Computed values

At the a collision-limit estimate on CCSD(T)//PBE0-D3(BJ) level, the gas-phase reaction GaF(OH)2 → Ga(OH)2 + F (remark: not checked against measurements) shows a log10 of an upper bound on the high-pressure rate constant in s⁻¹ at 200 °C of -40.8, a log10 of an upper bound on the high-pressure rate constant in s⁻¹ at 300 °C of -30.7 and a log10 of an upper bound on the high-pressure rate constant in s⁻¹ at 400 °C of -23.6. According to a collision-limit estimate on ωB97M(2)//PBE0-D3(BJ), the gas-phase reaction PbMe → Pb + Me (remark: not checked against measurements; spin-orbit coupling is treated only roughly) has a log10 of an upper bound on the high-pressure rate constant in s⁻¹ at 200 °C of -0.9, a log10 of an upper bound on the high-pressure rate constant in s⁻¹ at 300 °C of 1.9 and a log10 of an upper bound on the high-pressure rate constant in s⁻¹ at 400 °C of 3.8.